First-principles data

PBEsol+U run on KLaTi2O6 (C2/m) finished: calculated smallest direct gap = 3.935 eV
LAK run on GeSi7 (P-4m2) finished: calculated smallest direct gap = 1.267 eV
PBEsol run on Mg2NaP2Rb (P4mm, no. 99) finished: calculated smallest direct gap = 1.285 eV
evGW0@r2SCAN run on NaAg2TlCl6 (R3) finished: calculated smallest direct gap = 2.792 eV
PBEsol run on ordered ZnSe0.5Te0.5 (P-4m2, no. 115), +1.5% [001] uniaxial strain, lateral dimensions fixed finished: calculated smallest direct gap = 0.845 eV [experiment: unstrained ZnSe0.5Te0.5 (alloy, F-43m): band gap 2.12 eV]
TPSSh run on GaInSTe2 (Cc, no. 9), (001) in-plane biaxial strain of -1.5%, no out-of-plane cell relaxation finished: calculated smallest direct gap = 1.987 eV
HSE06 run on BiNbOs (F-43m, no. 216), keeping the NbOsSb lattice finished: calculated smallest direct gap = 2.193 eV
HSE06 run on SSeTe2Zn4 (Amm2, no. 38) finished: calculated smallest direct gap = 1.844 eV, hole mass (harmonic mean over directions) = 0.279 m_e